Relaxed structures from a DFT study of interstitial C at the Lomer edge dislocation in Ge (Fd-3m)

They can include metastable forms and reference structures, such as a clean host or a free molecule. Learned potentials proposed many of the starting structures, and made any amorphous part.

The defect in the dipole's cell (CGe560, charge +1), relaxed in r2SCAN:
561
Lattice="19.962 -20.1924 -2.0262 19.9653 20.1924 1.9898 0 0 16.0607" pbc="T T T"
Ge 20.06 -18.028 -0.019
Ge 22.162 -16.58 -0.023
Ge 18.179 -16.544 -0.02
Ge 20.503 -12.257 -0.021
Ge 24.51 -12.252 -0.025
Ge 16.595 -12.211 -0.018
Ge 12.653 -12.107 -0.019
Ge 14.66 -10.779 -0.017
Ge 18.567 -10.787 -0.019
Ge 22.511 -10.798 -0.025
Ge 26.577 -10.823 -0.027
Ge 8.649 -6.78 -0.008
Ge 12.642 -6.778 -0.013
Ge 16.52 -6.611 -0.017
Ge 20.401 -6.475 -0.023
Ge 24.447 -6.412 -0.026
Ge 28.578 -6.275 -0.028
Ge 32.718 -6.339 -0.03
Ge 10.646 -5.481 -0.01
Ge 6.786 -5.272 -0.008
Ge 14.508 -5.269 -0.012
Ge 18.354 -5.05 -0.019
Ge 22.34 -5.009 -0.023
Ge 34.858 -4.961 -0.032
Ge 26.416 -4.9 -0.027
Ge 30.695 -4.817 -0.029
Ge 9.388 -1.318 -0.01
Ge 11.874 -1.317 -0.008
Ge 26.567 -1.026 -0.023
C 28.536 -0.874 -0.026
Ge 5.645 -0.82 -0.004
Ge 15.597 -0.819 -0.016
Ge 1.626 -0.742 -0.003
Ge 19.57 -0.734 -0.02
Ge 37.53 -0.69 -0.037
Ge 23.488 -0.569 -0.024
Ge 33.451 -0.559 -0.033
Ge 28.595 -1.93 1.773
Ge 26.358 -3.31 1.878
Ge 28.787 2.436 1.926
Ge 32.37 2.567 1.949
Ge 30.54 4.076 1.929
Ge 19.701 -19.436 1.989
Ge 18.367 -15.125 1.987
Ge 22.345 -15.145 1.985
Ge 20.404 -13.686 1.985
Ge 24.432 -13.72 1.982
Ge 16.519 -13.586 1.986
Ge 10.646 -9.437 1.995
Ge 14.663 -9.434 1.989
Ge 18.57 -9.391 1.988
Ge 22.516 -9.341 1.982
Ge 26.582 -9.314 1.979
Ge 30.618 -9.319 1.978
Ge 8.635 -8.113 2
Ge 12.66 -8.111 1.994
Ge 16.59 -7.984 1.991
Ge 20.496 -7.904 1.985
Ge 24.516 -7.882 1.98
Ge 28.599 -7.799 1.979
Ge 10.642 -4.18 1.999
Ge 6.872 -3.912 2.002
Ge 14.412 -3.91 1.996
Ge 18.156 -3.636 1.99
Ge 22.147 -3.567 1.976
Ge 35.018 -3.505 1.978
Ge 30.799 -3.3 1.975
Ge 8.87 -2.605 2
Ge 12.412 -2.603 1.999
Ge 5.202 -2.219 2.004
Ge 16.08 -2.212 1.991
Ge 20.024 -2.132 1.982
Ge 37.192 -2.107 1.972
Ge 24.031 -2.028 1.958
Ge 33.078 -1.972 1.976
Ge 8.275 1.977 2.001
Ge 12.99 1.978 1.997
Ge 4.114 2.12 2.005
Ge 17.141 2.126 1.996
Ge 21.132 2.195 2.004
Ge 36.072 2.224 1.972
Ge 25.03 2.324 2.047
Ge 10.632 3.253 1.999
Ge 6.307 3.507 2.001
Ge 14.955 3.508 1.998
Ge 19.047 3.627 2
Ge 22.989 3.711 2.021
Ge 26.841 3.862 1.968
Ge 34.371 3.887 1.966
Ge 8.623 7.846 1.999
Ge 12.669 7.839 1.997
Ge 16.748 7.927 1.996
Ge 20.753 7.93 1.993
Ge 24.666 7.97 1.982
Ge 28.596 8.094 1.978
Ge 14.686 9.35 1.996
Ge 10.649 9.351 1.997
Ge 18.749 9.379 1.994
Ge 22.695 9.393 1.986
Ge 26.593 9.417 1.984
Ge 30.612 9.418 1.977
Ge 24.743 13.576 1.985
Ge 16.858 13.735 1.994
Ge 20.877 13.696 1.99
Ge 22.911 15.132 1.987
Ge 18.943 15.159 1.99
Ge 26.451 -4.85 3.928
Ge 27.903 -0.569 3.867
Ge 30.583 5.409 3.943
Ge 20.064 -18.027 3.996
Ge 22.165 -16.579 3.993
Ge 18.186 -16.541 3.996
Ge 20.503 -12.256 3.993
Ge 16.594 -12.213 3.994
Ge 24.51 -12.25 3.989
Ge 12.648 -12.119 3.982
Ge 14.654 -10.786 3.99
Ge 18.565 -10.788 3.995
Ge 22.51 -10.797 3.989
Ge 26.576 -10.82 3.987
Ge 8.65 -6.783 4.009
Ge 12.643 -6.781 4.003
Ge 16.518 -6.616 4.001
Ge 20.405 -6.473 3.989
Ge 24.47 -6.379 3.962
Ge 28.576 -6.271 3.979
Ge 32.699 -6.314 3.991
Ge 10.646 -5.483 4.007
Ge 6.786 -5.274 4.009
Ge 14.508 -5.271 4.004
Ge 18.353 -5.055 3.997
Ge 22.345 -5.004 3.983
Ge 34.85 -4.956 3.987
Ge 30.659 -4.786 3.999
Ge 9.396 -1.314 4.006
Ge 11.886 -1.315 4.007
Ge 5.644 -0.82 4.012
Ge 15.636 -0.818 4
Ge 1.621 -0.742 4.013
Ge 19.667 -0.733 3.995
Ge 23.703 -0.66 3.992
Ge 37.516 -0.687 3.981
Ge 33.417 -0.549 3.99
Ge 7.869 0.559 4.009
Ge 13.409 0.56 4.003
Ge 3.772 0.701 4.013
Ge 17.509 0.704 3.999
Ge 21.544 0.777 3.999
Ge 25.605 0.83 3.957
Ge 35.639 0.828 3.982
Ge 29.383 1.316 4.011
Ge 31.872 1.311 3.982
Ge 10.639 4.79 4.007
Ge 6.44 4.971 4.008
Ge 14.838 4.969 4.006
Ge 18.893 5.053 4.008
Ge 22.855 5.097 4.024
Ge 26.758 5.244 3.972
Ge 34.474 5.254 3.973
Ge 8.593 6.326 4.007
Ge 12.687 6.322 4.006
Ge 16.81 6.466 4.007
Ge 20.828 6.521 4.014
Ge 24.74 6.592 3.985
Ge 32.582 6.728 3.961
Ge 28.618 6.757 3.982
Ge 14.701 10.846 4.007
Ge 18.762 10.824 4.003
Ge 22.699 10.788 3.994
Ge 26.595 10.758 3.991
Ge 24.671 12.205 3.993
Ge 16.767 12.275 4.004
Ge 20.775 12.271 3.997
Ge 12.697 12.359 4.011
Ge 23.1 16.55 3.996
Ge 19.135 16.591 4
Ge 21.229 18.042 3.995
Ge 28.256 -1.966 5.948
Ge 19.7 -19.436 6.003
Ge 18.373 -15.121 6.004
Ge 22.348 -15.143 6.001
Ge 20.41 -13.681 6.003
Ge 24.434 -13.717 5.998
Ge 16.529 -13.579 6.007
Ge 14.654 -9.451 6.007
Ge 10.648 -9.443 6.012
Ge 18.569 -9.393 6.003
Ge 22.521 -9.331 5.989
Ge 26.58 -9.309 5.991
Ge 30.614 -9.314 5.993
Ge 8.636 -8.117 6.016
Ge 12.66 -8.114 6.011
Ge 16.582 -7.995 6.007
Ge 20.495 -7.902 5.998
Ge 24.522 -7.864 5.979
Ge 28.594 -7.794 5.989
Ge 10.644 -4.179 6.013
Ge 6.873 -3.91 6.016
Ge 14.417 -3.909 6.01
Ge 18.166 -3.635 6.002
Ge 22.157 -3.578 5.995
Ge 26.279 -3.474 5.985
Ge 34.974 -3.49 5.992
Ge 30.636 -3.231 5.989
Ge 8.872 -2.603 6.013
Ge 12.416 -2.604 6.014
Ge 5.199 -2.219 6.019
Ge 16.091 -2.216 6.007
Ge 20.044 -2.143 6.001
Ge 24.075 -2.089 5.993
Ge 37.168 -2.105 5.987
Ge 33.002 -1.968 5.992
Ge 8.277 1.977 6.016
Ge 13.004 1.976 6.011
Ge 4.116 2.12 6.02
Ge 17.171 2.119 6.007
Ge 21.191 2.171 6.008
Ge 25.168 2.214 5.987
Ge 36.08 2.227 5.989
Ge 28.84 2.601 6.007
Ge 32.395 2.598 5.991
Ge 10.639 3.252 6.014
Ge 6.309 3.508 6.016
Ge 14.974 3.503 6.011
Ge 19.086 3.612 6.01
Ge 23.084 3.641 6.002
Ge 26.84 3.906 5.996
Ge 34.395 3.906 5.99
Ge 30.617 4.168 5.991
Ge 8.622 7.848 6.014
Ge 12.669 7.841 6.013
Ge 16.749 7.929 6.014
Ge 20.754 7.935 6.018
Ge 24.672 7.969 5.992
Ge 28.602 8.089 5.991
Ge 10.648 9.354 6.014
Ge 14.686 9.351 6.016
Ge 18.749 9.381 6.016
Ge 22.699 9.392 6
Ge 26.598 9.414 5.997
Ge 30.614 9.416 5.992
Ge 24.743 13.575 6.001
Ge 16.852 13.741 6.011
Ge 20.876 13.696 6.007
Ge 22.911 15.132 6.003
Ge 18.94 15.159 6.007
Ge 20.064 -18.027 8.011
Ge 22.166 -16.579 8.007
Ge 18.186 -16.541 8.01
Ge 16.596 -12.212 8.018
Ge 20.509 -12.247 8.01
Ge 24.511 -12.246 8.005
Ge 12.649 -12.119 8.036
Ge 14.655 -10.786 8.024
Ge 18.567 -10.785 8.014
Ge 22.518 -10.781 8.006
Ge 26.575 -10.814 8.003
Ge 8.649 -6.783 8.022
Ge 12.642 -6.781 8.017
Ge 16.517 -6.616 8.011
Ge 20.4 -6.476 8.007
Ge 24.439 -6.419 8.004
Ge 28.567 -6.283 8.002
Ge 32.675 -6.297 8
Ge 10.645 -5.483 8.021
Ge 6.786 -5.273 8.023
Ge 14.508 -5.271 8.018
Ge 18.353 -5.054 8.01
Ge 22.339 -5.011 8.007
Ge 26.411 -4.925 8.003
Ge 34.833 -4.95 7.999
Ge 30.623 -4.761 8.001
Ge 9.398 -1.313 8.02
Ge 11.889 -1.315 8.021
Ge 5.644 -0.821 8.026
Ge 15.643 -0.819 8.014
Ge 1.619 -0.742 8.028
Ge 19.678 -0.738 8.01
Ge 23.728 -0.68 8.007
Ge 37.513 -0.687 7.994
Ge 27.846 -0.554 8.005
Ge 33.409 -0.551 7.998
Ge 7.869 0.559 8.024
Ge 13.415 0.558 8.018
Ge 3.772 0.7 8.027
Ge 17.52 0.7 8.014
Ge 21.566 0.757 8.011
Ge 25.614 0.828 8.007
Ge 35.636 0.828 7.995
Ge 29.38 1.307 8
Ge 31.871 1.312 8.001
Ge 10.641 4.79 8.021
Ge 6.441 4.973 8.024
Ge 14.846 4.966 8.017
Ge 18.908 5.044 8.014
Ge 22.901 5.055 8.011
Ge 26.746 5.265 8.004
Ge 34.485 5.267 7.999
Ge 30.618 5.471 8.001
Ge 8.594 6.328 8.022
Ge 12.691 6.32 8.019
Ge 16.82 6.46 8.017
Ge 20.858 6.492 8.014
Ge 24.738 6.608 8.008
Ge 28.619 6.765 8.005
Ge 32.614 6.768 7.999
Ge 18.756 10.835 8.017
Ge 22.704 10.784 8.01
Ge 26.597 10.752 8.007
Ge 14.694 10.855 8.021
Ge 24.674 12.202 8.008
Ge 16.761 12.282 8.018
Ge 20.776 12.268 8.013
Ge 12.688 12.371 8.024
Ge 19.119 16.595 8.014
Ge 23.094 16.551 8.011
Ge 21.22 18.042 8.01
Ge 19.701 -19.436 10.018
Ge 18.368 -15.123 10.019
Ge 22.345 -15.143 10.015
Ge 20.406 -13.682 10.015
Ge 24.432 -13.717 10.012
Ge 16.519 -13.585 10.026
Ge 10.646 -9.437 10.029
Ge 14.664 -9.434 10.024
Ge 18.572 -9.39 10.021
Ge 22.522 -9.33 10.023
Ge 26.58 -9.31 10.016
Ge 30.615 -9.316 10.009
Ge 8.635 -8.113 10.031
Ge 12.661 -8.111 10.026
Ge 16.591 -7.984 10.023
Ge 20.498 -7.9 10.019
Ge 24.524 -7.863 10.03
Ge 28.595 -7.795 10.015
Ge 10.644 -4.179 10.027
Ge 6.873 -3.91 10.03
Ge 14.417 -3.909 10.024
Ge 18.165 -3.636 10.017
Ge 22.157 -3.579 10.017
Ge 26.28 -3.474 10.021
Ge 34.974 -3.489 10.005
Ge 30.636 -3.23 10.014
Ge 8.872 -2.603 10.027
Ge 12.416 -2.604 10.029
Ge 5.199 -2.219 10.033
Ge 16.091 -2.216 10.022
Ge 20.044 -2.144 10.021
Ge 24.075 -2.089 10.022
Ge 37.168 -2.106 10
Ge 33.002 -1.967 10.005
Ge 8.277 1.977 10.031
Ge 13.004 1.976 10.024
Ge 4.116 2.12 10.034
Ge 17.171 2.119 10.019
Ge 21.191 2.171 10.011
Ge 25.168 2.214 10.026
Ge 36.08 2.227 10.002
Ge 28.84 2.6 9.994
Ge 32.395 2.598 10.011
Ge 10.638 3.252 10.027
Ge 6.309 3.508 10.03
Ge 14.973 3.502 10.024
Ge 19.086 3.611 10.019
Ge 23.084 3.641 10.021
Ge 26.84 3.905 10.013
Ge 34.395 3.905 10.007
Ge 30.617 4.168 10.011
Ge 12.668 7.841 10.025
Ge 8.621 7.851 10.028
Ge 16.749 7.929 10.021
Ge 20.753 7.934 10.008
Ge 24.672 7.968 10.023
Ge 28.602 8.089 10.017
Ge 10.648 9.356 10.026
Ge 14.686 9.351 10.024
Ge 18.748 9.381 10.016
Ge 22.699 9.391 10.019
Ge 26.598 9.413 10.018
Ge 30.615 9.415 10.013
Ge 24.741 13.576 10.014
Ge 16.841 13.746 10.024
Ge 20.871 13.698 10.02
Ge 22.908 15.132 10.017
Ge 18.934 15.161 10.02
Ge 28.256 -1.966 10.062
Ge 20.06 -18.027 12.025
Ge 22.162 -16.579 12.022
Ge 18.179 -16.543 12.025
Ge 20.503 -12.256 12.025
Ge 24.51 -12.25 12.021
Ge 16.595 -12.21 12.03
Ge 12.654 -12.107 12.036
Ge 14.66 -10.779 12.031
Ge 18.567 -10.786 12.028
Ge 22.51 -10.797 12.023
Ge 26.576 -10.821 12.02
Ge 8.649 -6.78 12.038
Ge 12.643 -6.778 12.032
Ge 16.521 -6.612 12.029
Ge 20.406 -6.472 12.027
Ge 24.471 -6.379 12.047
Ge 28.576 -6.271 12.025
Ge 32.699 -6.315 12.009
Ge 10.646 -5.481 12.036
Ge 6.785 -5.273 12.037
Ge 14.509 -5.27 12.033
Ge 18.356 -5.052 12.027
Ge 22.347 -5.004 12.031
Ge 34.85 -4.958 12.007
Ge 30.66 -4.786 12.004
Ge 9.396 -1.314 12.035
Ge 11.886 -1.315 12.036
Ge 5.644 -0.821 12.041
Ge 15.635 -0.818 12.028
Ge 1.621 -0.742 12.042
Ge 19.667 -0.733 12.025
Ge 23.703 -0.661 12.022
Ge 37.516 -0.687 12.007
Ge 33.417 -0.549 12.006
Ge 7.869 0.559 12.038
Ge 13.409 0.56 12.032
Ge 3.772 0.701 12.042
Ge 17.509 0.704 12.029
Ge 21.544 0.776 12.022
Ge 35.639 0.828 12.009
Ge 29.383 1.314 11.991
Ge 31.872 1.31 12.021
Ge 10.638 4.79 12.034
Ge 6.439 4.973 12.038
Ge 14.838 4.969 12.029
Ge 18.893 5.051 12.02
Ge 22.854 5.096 11.997
Ge 26.758 5.243 12.036
Ge 34.474 5.254 12.024
Ge 8.591 6.329 12.035
Ge 12.686 6.323 12.031
Ge 16.811 6.464 12.027
Ge 20.828 6.52 12.012
Ge 24.74 6.591 12.031
Ge 32.582 6.728 12.037
Ge 28.618 6.757 12.026
Ge 18.76 10.825 12.026
Ge 22.698 10.788 12.024
Ge 26.595 10.758 12.022
Ge 14.695 10.853 12.029
Ge 24.67 12.205 12.022
Ge 16.764 12.276 12.027
Ge 20.773 12.27 12.026
Ge 12.688 12.37 12.028
Ge 19.119 16.595 12.028
Ge 23.094 16.55 12.025
Ge 21.22 18.041 12.025
Ge 26.451 -4.85 12.079
Ge 27.9 -0.569 12.144
Ge 25.604 0.829 12.058
Ge 30.583 5.409 12.059
Ge 19.707 -19.437 14.033
Ge 18.367 -15.126 14.034
Ge 22.345 -15.145 14.031
Ge 20.404 -13.686 14.031
Ge 24.432 -13.721 14.028
Ge 16.522 -13.583 14.037
Ge 10.646 -9.435 14.042
Ge 14.662 -9.434 14.037
Ge 18.57 -9.391 14.035
Ge 22.516 -9.341 14.029
Ge 26.582 -9.314 14.028
Ge 30.618 -9.319 14.024
Ge 8.633 -8.112 14.046
Ge 12.661 -8.11 14.041
Ge 16.59 -7.984 14.037
Ge 20.496 -7.904 14.033
Ge 24.516 -7.882 14.029
Ge 28.599 -7.799 14.026
Ge 10.642 -4.179 14.043
Ge 6.872 -3.912 14.044
Ge 14.412 -3.909 14.04
Ge 18.157 -3.633 14.031
Ge 22.147 -3.567 14.037
Ge 35.019 -3.507 14.017
Ge 30.8 -3.3 14.028
Ge 8.869 -2.605 14.041
Ge 12.413 -2.602 14.045
Ge 5.202 -2.219 14.048
Ge 16.081 -2.211 14.039
Ge 20.025 -2.131 14.041
Ge 37.191 -2.108 14.015
Ge 33.078 -1.974 14.02
Ge 8.274 1.977 14.046
Ge 12.99 1.978 14.038
Ge 4.114 2.12 14.049
Ge 17.141 2.125 14.031
Ge 21.132 2.193 14.016
Ge 36.073 2.224 14.018
Ge 25.03 2.323 13.967
Ge 10.632 3.253 14.041
Ge 6.307 3.508 14.045
Ge 14.955 3.507 14.037
Ge 19.048 3.626 14.03
Ge 22.989 3.71 14.003
Ge 26.841 3.861 14.041
Ge 34.371 3.887 14.031
Ge 8.622 7.847 14.044
Ge 12.668 7.84 14.04
Ge 16.748 7.927 14.036
Ge 20.753 7.93 14.031
Ge 24.666 7.97 14.031
Ge 28.596 8.094 14.029
Ge 14.685 9.349 14.035
Ge 10.647 9.353 14.041
Ge 18.749 9.378 14.035
Ge 22.695 9.393 14.032
Ge 26.593 9.417 14.03
Ge 30.612 9.418 14.027
Ge 24.742 13.576 14.029
Ge 16.853 13.737 14.035
Ge 20.874 13.697 14.034
Ge 22.91 15.132 14.032
Ge 18.939 15.159 14.034
Ge 26.359 -3.31 14.127
Ge 24.031 -2.028 14.056
Ge 28.788 2.435 14.075
Ge 32.371 2.567 14.052
Ge 30.54 4.076 14.074
Ge 28.594 -1.931 14.238
Ge 13.386 0.562 16.048
Ge 17.452 0.711 16.044
Ge 21.39 0.808 16.042
Ge 35.654 0.822 16.025
Ge 29.317 0.97 16.032
Ge 25.261 1.079 16.039
Ge 31.836 1.23 16.031
Ge 14.837 4.968 16.047
Ge 18.892 5.051 16.044
Ge 22.862 5.085 16.041
Ge 26.747 5.243 16.034
Ge 34.478 5.259 16.028
Ge 30.594 5.444 16.031
Ge 12.686 6.322 16.049
Ge 16.808 6.465 16.046
Ge 20.834 6.512 16.044
Ge 24.736 6.596 16.038
Ge 32.597 6.746 16.029
Ge 28.609 6.76 16.035
Ge 14.701 10.845 16.044
Ge 18.761 10.825 16.044
Ge 22.699 10.787 16.039
Ge 26.594 10.758 16.037
Ge 24.67 12.205 16.037
Ge 16.766 12.275 16.044
Ge 20.774 12.27 16.041
Ge 12.697 12.358 16.042
Ge 23.099 16.55 16.041
Ge 19.134 16.591 16.042
Ge 21.229 18.041 16.04
Ge 7.868 0.559 16.054
Ge 3.774 0.701 16.057
Ge 10.638 4.788 16.05
Ge 6.439 4.971 16.053
Ge 8.592 6.326 16.051
